DFT results

HSE06 ΔSCF on r2SCAN+rVV10 geometries run on α-cristobalite SiO2(101) with 4.9 single silanols per nm², O atom (in Cl3H2HfO3Zr; bonded to H, Zr and Hf) of the adsorbed product of the step Zr-O-H* + HfCl4 → Zr-O-HfCl3* + HCl (earlier: ZrCl4 binds at O-H and loses Cl as HCl, then H2O replaces the grafted group's Cl with OH, releasing HCl (three times)), coverage 0.61 per nm² (remark: its lab check passed, but had no case like this; the product may have lower forms) finished: EB(O 1s) (adsorbate-free surface E_vac = 0, calibrated to one experimental line) = 538.50 eV, O 1s core-level shift with respect to the substrate line = 0.55 eV